Sc6PdAu5 (Cmmm) was studied in r²SCAN, where its g(E_F) equals 0.59 per eV per atom.

Within r²SCAN, Rh2Al9 (P21/c) is found to have a shear modulus G of 73.6 GPa, a modulus of elasticity in tension of 182 GPa, a Poisson's ratio ν of 0.24, a ρ_calc of 4.25 g/cm^3, a K of 114 GPa and an elastic anisotropy (universal index) of 0.18.

Within r²SCAN, CsPaN2 (R-3m, No. 166) is found to have a cell volume per atom of 20 Å3/atom.

Within r²SCAN, CaZn2Al6 (P4/mmm, No. 123) is found to have a zz component of the Ca electric-field-gradient tensor in its principal axis system of 1.07 ×10²¹ V/m², an electric field gradient asymmetry η at the calcium nucleus of 0.00, an abs(C_Q) for Ca of 1.05 MHz, a highest Ca NQR frequency of 0.226 MHz, a zz component of the Zn electric-field-gradient tensor in its principal axis system of -3.72 ×10²¹ V/m² and an electric field gradient asymmetry η at the zinc nucleus of 0.00.

Within r²SCAN+U+rVV10, Rb3CuBr5 (I422, No. 97) is found to have a site-resolved magnetic moment (Cu) of 0.51 μ_B.

Fe4S5 (P4/n, No. 85) was studied in r²SCAN+rVV10, where its elastic constant C16 equals -2.6 GPa.

Within r²SCAN+U, BaNd2Mn2O7 (I4/mmm) is found to have a mean atoms-in-molecules (AIM) charge on Ba of 1.57 e, a mean atoms-in-molecules (AIM) charge on Nd of 2.17 e, a mean atoms-in-molecules (AIM) charge on Mn of 1.78 e and a mean atoms-in-molecules (AIM) charge on O of -1.35 e.

Ag3Au2Ge (Imma, No. 74) was studied in r²SCAN, where its Re ε_r at 633 nm wavelength equals -9.8 and its ε_2 at 633 nm equals 18.

Mg2Ag4ZnGa2 (C2/m) was studied in r²SCAN, where its Ag 4d orbital occupancy per atom equals 9.8, its band center ε_4d − E_F of occupied Ag states equals -5.41 eV, its Zn 3d orbital occupancy per atom equals 10, its band center ε_3d − E_F of occupied Zn states equals -7.81 eV, its Ga 4s orbital occupancy per atom equals 1.5 and its band center ε_4s − E_F of occupied Ga states equals -6.08 eV.

BaSrIn2Ge2 (P-3m1, No. 164) was studied in r²SCAN, where its ħω_p equals 3.36 eV, its RMS Fermi velocity equals 5.84 ×10⁵ m/s, its interconnect figure of merit ρλ equals 26.1 ×10⁻¹⁶ Ω m², its minimum plasma frequency equals 3.32 eV, its Drude plasma energy (maximum over directions) equals 3.38 eV and its ρ_0λ along the best axis equals 25.8 ×10⁻¹⁶ Ω m².

Within r²SCAN, Ca2Ni3AgSb4 (P-4m2, No. 115) is found to have a Sb 5p orbital occupancy per atom of 4.0 and a band center ε_5p − E_F of occupied Sb states of -3.52 eV.

Zr3Ni6Ga2 (Im-3m) was studied in r²SCAN, where its shear modulus G equals 77.1 GPa, its modulus of elasticity in tension equals 200 GPa, its Poisson's ratio ν equals 0.29, its ρ_calc equals 8.19 g/cm^3, its K equals 162 GPa and its elastic anisotropy (universal index) equals 0.39.